Calculated properties

Compound & Symmetry & Case & Method & Remark & Result \\
\hline
one additional B atom incorporated in an amorphous Ta$_2$N matrix & - & averaged over supercells, no ZPE correction & RPBE on rescaled r2SCAN geometries & not checked against measurements; a most stable site has a host atom moved to another place, and a lower one may have been missed; a site's energy may be too low, if the glass itself settled; a learned potential made the glass & heat of solution per atom at the most favorable site, relative to α-rhombohedral B -1.51 eV \\
gas-phase reaction Sc(iPr)3 → Sc(iPr)2 + iPr & - & - & a collision-limit estimate on r2SCAN-D4//PBE0-D3(BJ) & not checked against measurements & log10(k∞,max/s⁻¹) at 300 °C -2.5; log10(k∞,max/s⁻¹) at 400 °C 0.7 \\
6-cation-layer free-standing (0001) slab of hexagonal wurtzite GaN (P63mc) & - & 2×2 in-plane cell, positive termination decorated with F⁻ and negative termination with H⁺, 4 of each per 35 Å² & r2SCAN+rVV10 & not checked against measurements; the relaxation didn't fully converge; includes the effect of the field from its faces' net charge & half the slab's total excess 2D stress along the 6.37 Å lattice vector (tensile positive) 2.62 N/m; excess in-plane normal force per unit width per face perpendicular to the 6.37 Å cell edge (positive in tension) 2.51 N/m; magnitude of the shear component of the excess stress per face along the 6.37 Å axis 0.00 N/m \\
zinc-blende GeSi & - & nickel incorporated on the silicon sublattice (NiSi), an ordered alloy, charge +1, spin 1/2, about C3v symmetry, nucleus: Si with 4 Ge at 2.40 to 2.41 Å, 3.91 Å from the atom with the most spin, mean of 3 alike & DD-PBE0 on HSE06 geometries & sensitive to the k-mesh; rough, as it's sensitive to the k-mesh; the isotropic part lacks core polarization & ²⁹Si isotropic hf coupling (A$_{xx}$ + A$_{yy}$ + A$_{zz}$)/3 -6.47 MHz; ²⁹Si anisotropic HFCC A$_{aniso}$ (A∥ = A$_{iso}$ + 2A_aniso) -2.12 MHz \\
mono-H-terminated Si(111), one H per top-layer Si & - & etch step (*Si)3SiCl + HCl(g) → (*Si)2SiCl2 + *SiH (HCl breaking the Si-Si back bond), in-plane supercell area: 1.15 nm2 & r2SCAN+rVV10 & other bonds change too; the highest saddle is another bond's & change in zero-point energy from the adsorbed state to the transition state -0.06 eV; change in zero-point energy from the separated reactants to the transition state -0.02 eV \\
Zn_Al defect near the interface between amorphous Al$_2$O$_3$ and the amorphous InGaZn$_4$O$_7$ beneath it & - & 1.9 Å from interface 2 in a-Al$_2$O$_3$, coordinated by 5 O & hybrid DFT (HSE06) & one site in one model; involves a charge at which the stack's own anions bond to each other; not converged with the cell's size; this method missed its lab check & effective correlation energy U_eff at charge state 0 -0.76 eV \\
monoclinic O$_2$Zr & - & niobium-strontium pair (NbZr–SrZr), lowest-energy configuration for each charge state & DD-r2SCAN & not checked against measurements & relaxation volume ΔV$_{rel}$ of the -1 charge state, Fermi energy at the valence band edge 9.3 Å³; relaxation volume ΔV$_{rel}$ of the -1 charge state, Fermi energy at the conduction band edge 9.0 Å³; gradient of formation energy against tensile biaxial strain, (001) plane, charge -1, p-type limit (E$_F$ at VBM) -182 meV/%; first derivative of the defect formation energy with respect to tensile strain, [100] uniaxial stress, q = -1, Fermi level pinned at the top of the valence band -86 meV/% \\
α-cristobalite SiO$_2$(101) surface with 4.9 single silanol groups/nm² & - & reaction O-H* + SiMe(OMe)3 + H2O → O-SiMe(OMe)2* + MeOH + H2O (first ligand exchange), computational cell spanning 1.63 nm^2 & HSE06-D3(BJ)//r2SCAN+rVV10 with a CCSD(T) cluster correction & r2SCAN+rVV10 missed its lab check on barriers & transition-state energy above the adsorbed reactants 1.47 eV; transition-state energy relative to the separated reactants -0.35 eV; back-reaction barrier from the surface-bound products 1.43 eV; overall barrier E$_b$ (biggest climb from any state to a downstream state, up to and including desorption) 1.47 eV \\
single Pt atom adsorbed on the Cu(111) surface at a biaxial tensile strain of 1.5% & - & - & transition-state theory on RPBE with r2SCAN+rVV10's prefactor & not checked against measurements; only a scale, as the barrier is under 3 kT & surface-diffusion hop rate per path, lowest-barrier direction, 25 °C 3e+11 s⁻¹; surface-diffusion hop rate per path, lowest-barrier direction, 100 °C 4.4e+11 s⁻¹; surface-diffusion hop rate per path, lowest-barrier direction, 250 °C 6.7e+11 s⁻¹; surface-diffusion hop rate per path, lowest-barrier direction, 400 °C 8.5e+11 s⁻¹ \\
am-Ga$_2$O$_3$ & - & O atom (bonded to 3 Ga; 2.90 Å from the defect) at an O vacancy (charge 0; the missing O was bonded to 3 Ga; nearest metals Ga at 1.4 Å, Ga at 1.7 Å, Ga at 2.3 Å, Ga at 3.3 Å and Ga at 3.4 Å) & DFT (r2SCAN) & not checked against measurements; a learned potential made the glass; includes a lasting rearrangement of the glass; with the core hole its sign may differ & O 1s BE shift (initial state only) vs. mean O BE of the defect-free film -0.28 eV; initial-state O 1s core-level shift (CLS) from the same atom's binding energy in the pristine structure -0.63 eV \\
single Al adatom on Al(111) with 25% of the surface-layer atoms replaced by Ag & - & - & transition-state theory on r2SCAN+rVV10 & not checked against measurements; the added element's arrangement is assumed; the prefactor is assumed, and may be tenfold off & Γ$_{ex}$ per path for adatom exchange with a surface atom at 25 °C 29000 s⁻¹; Γ$_{ex}$ per path for adatom exchange with a surface atom at 100 °C 1.3e+06 s⁻¹; Γ$_{ex}$ per path for adatom exchange with a surface atom at 250 °C 9.8e+07 s⁻¹; Γ$_{ex}$ per path for adatom exchange with a surface atom at 400 °C 1.1e+09 s⁻¹ \\
F-43m phase of ZnTe with Br-for-Te substitution at 6.25% of the Te positions (doping level 1.1×10²¹ cm⁻³) & - & neutral dopants in a periodic supercell, lattice constants fixed at the undoped r2SCAN+rVV10 values, without SOC & LAK on r2SCAN geometries & not checked against measurements; the mass is rough, as the band is strongly mixed & carrier group velocity at the Fermi surface divided by that of the pristine host band, corrected for the array's zone folding 0.93 \\
the reaction H2O2* → 2 OH* on Mo(110) precovered with 8.9 Cl per nm² & - & 1.12 nm² cell & r2SCAN+rVV10//rev-vdW-DF2 & the same calculation in rev-vdW-DF2 missed its lab check on clean surfaces' barriers; the layer rearranges into a higher form than its reference, and a lower one may exist; the barrier may be too high, as the path starts above the reactants' lowest state; the saddle is mainly another motion than the bond's breaking & reverse activation energy relative to the separately adsorbed products 5.97 eV \\
Ru(acac)2(CO)$_2$* → Ru(acac)(CO)$_2$* + acac* on Ru(0001) with 15.7 Zn nm⁻² preadsorbed & - & 1.59 nm² cell, acac: acetylacetonate & r2SCAN+rVV10//rev-vdW-DF2 & the same calculation in rev-vdW-DF2 missed its lab check on clean surfaces' barriers; DFT didn't follow the whole path; it binds differently on the clean surface; the clean surface's value is doubtful & ΔE$_{TS}$ relative to the clean surface (gas-phase reference for both) 3.19 eV \\
amorphous Ga-Zn oxide (Ga:Zn = 5:1) & - & O atom (neighbours Ga at 1.81 Å (which has 4 O), Ga at 1.90 Å (3 O), Zn at 1.96 Å (4 O); 3.1 Å from the defect) at an O vacancy (charge 0; the missing O was bonded to 3 Ga; nearest metals Ga at 1.5 Å, Ga at 1.5 Å, Ga at 2.4 Å, Ga at 2.9 Å and Ga at 3.3 Å), 1 eV broadening, energy scale calibrated to ZnO's measured peak & r2SCAN with a full core hole & not checked against measurements; a learned potential made the glass & O K-edge absorption cross section at the 1st of 3 peaks 1.04 Mb; oxygen K-edge photoabsorption cross section at peak 2 of 3 0.90 Mb; O K-edge XANES peak cross-section (peak 3 of 3) 0.37 Mb \\
surface dissociation step CH$_3$CHCHC* + * → CH$_2$CHCHC* + H* on Al/Ru-terminated RuAl(110) & - & - & RPBE//rev-vdW-DF2 & not checked against measurements & reaction energy E$_{rxn}$, non-interacting separate adsorbates 0.10 eV \\
borophosphosilicate glass with three B and two P to 14 Si (modelled as Si28B6P4O75) & - & reaction B-O + CH3OH → B-OCH3 + H-O of one molecule with one B-O bond, at one 1.36 Å bond picked as typical, with the attacked B bonded to 3 O, and the leaving O to 1 B and 1 Si at an angle of 139° to the bond, in the product & r2SCAN+rVV10 & the glass is a bond-switching model & distance between the attacked B and the leaving O 3.53 angstrom; B(attacked)–O(molecule) distance 1.35 angstrom; distance d(O–H) between the molecule's O and the H being transferred 4.62 angstrom; r(leaving O···transferred H) 0.98 angstrom \\
a-Ga-Zn-O (cation ratio Ga:Zn = 2:1) & - & O atom (bonded to 3 Ga; 3.09 Å from the defect) at an O vacancy holding one H (charge +1; as H on metal; the missing O was bonded to 3 Ga; nearest metals Ga at 1.8 Å, Ga at 1.9 Å, Ga at 2.9 Å, Ga at 3.5 Å and Zn at 3.5 Å) & DFT (r2SCAN) & not checked against measurements; a learned potential made the glass; without the cell's charged background, about 0.2 eV higher per unit of positive charge; with the core hole its sign may differ & O 1s BE shift (initial state only) vs. mean O BE of the defect-free film 0.21 eV; initial-state O 1s core-level shift (CLS) from the same atom's binding energy in the pristine structure 0.20 eV \\
reaction HI* → H* + I* on Ni-terminated δ-Ni2Si(100) (axes b < a < c) precovered with 6.7 I per nm² & - & periodic surface cell of 1.05 square nanometres & harmonic transition-state theory on optB88-vdW//rev-vdW-DF2 & the same calculation in rev-vdW-DF2 missed its lab check on clean surfaces' barriers; the barrier may be too high, as the path starts above the reactants' lowest state; the saddle is mainly another motion than the bond's breaking & log₁₀ of the forward rate constant k$_f$ (s⁻¹) at 200 °C 9.1; log₁₀ of the forward rate constant k$_f$ (s⁻¹) at 300 °C 9.7; log₁₀ of the forward rate constant k$_f$ (s⁻¹) at 400 °C 10.2; log10(k$_{rev}$/s⁻¹) at 300 °C, per site at unit coverages 5.6 \\
decomposition of MoCl$_4$* to MoCl$_3$* + Cl* over silicon-terminated Mo$_3$Si(110) with preadsorbed iodine (5.9 atoms/nm²) & - & periodic surface cell of 1.35 square nanometres & r2SCAN+rVV10//rev-vdW-DF2 & the same calculation in rev-vdW-DF2 missed its lab check on clean surfaces' barriers & activation barrier relative to the adsorbed reactant 0.93 eV; E$_{TS}$ − E(gas-phase reactant) 0.49 eV \\
a-In-Ga-O (cation ratio In:Ga = 1:1) & - & In atom (bonded to 5 O; 3.76 Å from the defect) at an O vacancy holding one H (charge -1; as H on metal; the missing O was bonded to 1 In and 3 Ga; nearest metals In at 1.5 Å, Ga at 1.7 Å, Ga at 2.1 Å, Ga at 2.7 Å and Ga at 3.0 Å) & DFT (r2SCAN) & not checked against measurements; a learned potential made the glass; metals trap two of the electrons, and in HSE06 such forms are almost never as stable as charge +1; includes a lasting rearrangement of the glass; without the cell's charged background, about 0.2 eV higher per unit of positive charge; with the core hole its sign may differ & In 1s BE shift (initial state only) vs. mean In BE of the defect-free film 0.22 eV; initial-state In 1s core-level shift (CLS) from the same atom's binding energy in the pristine structure -0.02 eV \\
amorphous Ga-Zn oxide (Ga:Zn = 1:5) & - & Ga atom (bonded to 4 O at 1.79 to 1.88 Å) (the higher in coupling of 2 such), defect-free, quenched sample 5 & HSE06 on r2SCAN geometries & such values missed their lab check; a learned potential made the glass & ⁷¹Ga quadrupole coupling C_Q (eQV_zz/h) 16.8 MHz \\
HfO$_4$Si & I4$_1$/amd & germanium incorporated on the hafnium sublattice (GeHf), total magnetization (μB): 1 for q = -1, 0 for q = -2 & hybrid DFT (HSE06) & one charge is never the lowest (negative U) & transition level ε(-/2-) measured from the VBM 3.86 eV; transition level ε(-/2-) measured down from the CBM 3.38 eV \\
4H-CSi & - & rhenium incorporated on the silicon sublattice (ReSi), 4H polytype, charge 0, spin 1/2, on the hexagonal site of Si, about Cs symmetry, nucleus: Re with 4 C at 2.00 to 2.01 Å, part of the defect and with the most spin & DD-PBE0 on HSE06 geometries & a mean over unlike nuclei or directions & Voronoi spin population of the atom 0.712 electrons \\